YNbSn [P4/nmm] by r²SCAN+D3(BJ)-ATM => density of states within about 0.4 eV of the Fermi energy 0.759 states/eV per atom
La5Ir2Zn5, (100) film, about 12 Å thick (on the ordered crystal's own axes) by HSE => vacuum work function 2.6 eV
tetragonal Zr4NiGe [#97], neutral vacancy on the Ge sublattice, 24-atom cell by GGA-PBEsol => density of states within about 0.4 eV of the Fermi energy 1.166 states/eV per atom
monoclinic In3P2As [#6], neutral interstitial In, 24-atom cell, from the pure elements by MS2 (remark: doubtful: it includes the strain energy of another functional's geometry) => defect formation energy 3.4 eV
monoclinic P4Se3S3 [#4] by r²SCAN+D3(BJ) (remark: doubtful) => directional harmonic mean hole mass ⟨1/mh*⟩⁻¹ 1.580 mₑ
tetragonal Pt3AgZn2 [#123], neutral vacancy on the Zn sublattice, 24-atom cell, from the pure elements by r²SCAN => defect formation energy 2.2 eV
(10-10)-oriented hexagonal PbSe surface [#194], 14.6 Å film by HSE (remark: doubtful: it includes the strain energy of another functional's geometry) => γ_surf 0.2 J/m^2
MnCoSe2 [P-4m2] by HSE (remark: doubtful) => highest spin magnetic moment among all atomic sites 4.093 μ_B
monoclinic CsBC2F8 [#11] by HSE => calculated VBM–CBM gap 8.2 eV
orthorhombic SiGe [#59], neutral interstitial Li atom, 32-atom cell, Ge-rich by vdW-DF-C09 (remark: doubtful: it includes the strain energy of another functional's geometry) => defect formation energy 0.2 eV
rock-salt ScN, substitutional Ti impurity at the Sc site, 1 in 16 by GGA-PBEsol => density of states within about 0.4 eV of the Fermi energy 0.078 states/eV per atom
K2YBiS4 [P2/m], neutral Y-on-K antisite (site 2 of 2), 32-atom cell, from the pure elements by optB86b-vdW (remark: doubtful: it includes the strain energy of another functional's geometry) => defect formation energy 1.5 eV
(101)-oriented MoSi2-type Au2Al surface [#139], 9.3 Å film by r²SCAN => vacuum work function 4.6 eV
(100)-oriented tetragonal Ni3In surface [#139], 3.8 Å film by r²SCAN (remark: doubtful) => vacuum work function 4.5 eV
rhombohedral Co3Sn4 [#166], neutral vacancy on the Co sublattice (next to 1 Co and 7 Sn), 28-atom cell, Sn-rich by PET-OMat-S (machine-learned potential) => defect formation energy 0.5 eV
monoclinic Cu2CoSiO5 [#12], substitutional Cr impurity at the Co site, 1 in 4 by r²SCAN => ΔE_sub -2.2 eV
cubic NbSi [#198], substitutional vanadium impurity at the Nb site, 1 in 16 by HSE => density of states within about 0.4 eV of the Fermi energy 0.333 states/eV per atom
(10-10)-oriented trigonal Pd2Te3 surface [#164], 7.1 Å film by HSE => vacuum work function 4.8 eV
RbScGeCl6 [P312] by r²SCAN => cell parameter a 6.737 angstrom, length of lattice vector c 7.188 angstrom
orthorhombic Ir6Zn5Ge [#65] by HSE (remark: doubtful: it includes the strain energy of another functional's geometry) => enthalpy of formation -0.3 eV per atom
(100)-oriented orthorhombic InGa3AlP5 surface [#44], 3.9 Å film by GGA-PBEsol => mean nearest-neighbour distance 2.309 angstrom, geometric slab thickness excluding atomic radii 3.716 angstrom, minimum nearest-neighbour distance 2.281 angstrom
CuInHf2O6 [R3], neutral In-on-Hf antisite (site 1 of 2), 40-atom cell by rVV10 => highest spin magnetic moment among all atomic sites 0.209 μ_B
Ti3MoGa2 [P4/mmm], In substituting for Ga, 1 in 8 by PET-OMat-S (machine-learned potential) => ΔE_sub 0.7 eV
TaW3S4Se4 [Pmm2], neutral Se vacancy (next to 3 W), 24-atom cell, from the pure elements by r²SCAN+D3(BJ) => defect formation energy 3.5 eV
orthorhombic SrTcO3 [#74] by r²SCAN => density of states within about 0.4 eV of the Fermi energy 0.642 states/eV per atom
hexagonal Nb3MnSe6 [#182], substitutional S impurity at the Se site, 1 in 24 by r²SCAN => ΔE_sub -0.5 eV
orthorhombic CuGaSeTe [#24] by GGA-PBEsol => shear modulus (VRH average) 27.61 GPa, VRH Young's modulus 72.30 GPa, Poisson's ratio (Hill) 0.309, longitudinal sound speed in the polycrystalline material 4.142 km/s, shear sound speed (polycrystalline) 2.176 km/s, θD from the mean sound velocity 250.5 K
Ba2ZnGa4Ge3 [P-4m2], neutral Zn-on-Ga antisite (site 3 of 3), 30-atom cell, from the pure elements by HSE (remark: doubtful: it includes the strain energy of another functional's geometry) => defect formation energy 0.1 eV
(11-20)-oriented hexagonal CaPtP surface [#187], 22.1 Å film by r²SCAN+D3(BJ)+SOC => density of states within about 0.2 eV of the Fermi energy 0.446 states/eV per atom
(101)-oriented tetragonal Ag2HgBr4 surface [#121], 5.4 Å film by DFT-LDA => ionisation energy 6.6 eV
(110)-oriented tetragonal Ta2AuAl surface [#99], 6.0 Å film by GGA-PBEsol => vacuum work function 4.6 eV
Mg2AgInSe4 [Cm], (010) surface, 10.6 Å film by r²SCAN => calculated VBM–CBM gap 1.3 eV